1. Heusler FeRu2Sn, (110) surface: DFT-r2SCAN work function Φ 4.47 eV
2. WGeAs in C2/m, (20-1) surface: DFT-PBEsol work function Φ 4.74 eV
3. sodium palladium oxide (Na3Pd2O4) in Cmcm, no. 63, (010) surface: DFT-r2SCAN work function Φ 3.35 eV
4. lithium tin selenide (Li3Sn4Se8) in R-3m, no. 166, (0001) surface: r2SCAN+rVV10 work function Φ 3.56 eV
5. scandium aluminum silicide (ScAlSi) in P-62m, no. 189, (20-21) surface: DFT-r2SCAN work function Φ 4.05 eV
6. bct Sn in I4/mmm, no. 139, (101) surface: DFT-r2SCAN work function Φ 4.04 eV; vs measured: Sn (I41/amd): work function 4.43 eV (contact potential difference)
7. CrB-type GeY, (111) surface: DFT-r2SCAN work function Φ 3.74 eV
8. yttrium nickel zinc germanide (Y3NiZn3Ge2) in P-62m, no. 189, (10-10) surface, without spin polarization: DFT-r2SCAN work function Φ 3.15 eV
9. tantalum boride (Ta2B) in I4/mcm, no. 140, (112) surface: DFT-r2SCAN work function Φ 3.37 eV
10. SrRhBi intermetallic in P21/c, no. 14, (100) surface: DFT-r2SCAN work function Φ 2.86 eV
11. Nb3Ga2 intermetallic in P4/mbm, no. 127, (211) surface: DFT-r2SCAN work function Φ 4.35 eV
12. PtPb intermetallic in P63/mmc, no. 194, (11-20) surface: DFT-r2SCAN work function Φ 4.32 eV
13. titanium nitride (Ti5N2) in C2/c, no. 15, (21-1) surface: DFT-r2SCAN work function Φ 3.21 eV
14. Ti2NbO in Cmmm, (110) surface: DFT-r2SCAN work function Φ 3.86 eV
15. ordered Sc1.5Ga0.5N in P63/mmc, no. 194, (10-10) surface: DFT-r2SCAN work function Φ 3.01 eV
16. RbHg2In4 intermetallic in Cmmm, no. 65, (110) surface: r2SCAN+rVV10 work function Φ 3.90 eV
17. zirconium nickel phosphide (ZrNi4P2) in P42/mnm, no. 136, (211) surface, without spin polarization: DFT-r2SCAN work function Φ 4.52 eV
18. cerium silver silicide (CeAg2Si2) in I4/mmm, no. 139, (103) surface: DFT-r2SCAN work function Φ 3.86 eV
19. Cu3Se2S in Cmcm, (130) surface: DFT-r2SCAN work function Φ 5.42 eV
20. L12 TiIr3 in Pm-3m, (221) surface: DFT-r2SCAN work function Φ 4.71 eV
21. YPdAu2 intermetallic in Pmmn, no. 59, (012) surface: DFT-r2SCAN work function Φ 4.48 eV
22. UIr3B2 in P6/mmm, (11-21) surface: DFT-r2SCAN work function Φ 4.40 eV
23. HfZr7 in Immm, (100) surface: DFT-r2SCAN work function Φ 3.23 eV
24. V3Se in I-42m, (110) surface: DFT-r2SCAN work function Φ 4.12 eV
25. YbNi4Cd intermetallic in F-43m, no. 216, (100) surface: DFT-r2SCAN work function Φ 4.29 eV
26. barium aluminum silicide (Ba2Al3Si) in Pmm2, no. 25, (010) surface: DFT-r2SCAN work function Φ 2.42 eV
27. Rh4Cu intermetallic in R-3m, no. 166, (01-18) surface: DFT-r2SCAN work function Φ 4.88 eV
28. CoNiGa2 intermetallic in P4/mmm, no. 123, (103) surface: DFT-r2SCAN work function Φ 4.52 eV
29. CaIrIn4 intermetallic in Pmma, no. 51, (001) surface: DFT-r2SCAN work function Φ 3.45 eV
30. barium antimonide (BaSb8) in P-1, no. 2, (101) surface: DFT-r2SCAN work function Φ 3.62 eV
31. UMn intermetallic in Fd-3m, no. 227, (331) surface: DFT-r2SCAN work function Φ 3.96 eV
32. Mg3TcN4 in Pmn21, (120) surface: DFT-r2SCAN work function Φ 2.36 eV